DFT results

Within rev-vdW-DF2, the reaction Ir(MeCp)(chd)* + H* → Ir(chd)* + MeCpH* on Ir(211) (MeCpH: 1-methylcyclopentadiene, chd: 1,3-cyclohexadiene) (remark: the saddle is only one stage's, and another may be higher; DFT didn't follow the whole path) is found to have a breaking Ir-C bond distance at the TS of 2.14 Å, a C-H bond length in the transition state (forming bond) of 1.48 Å, an absolute value of the transition-state imaginary frequency, frozen slab of 745 1/cm, a q_Bader(ads) at the TS of 0.10 e and a ZPE difference between transition state and initial state of 0.04 eV.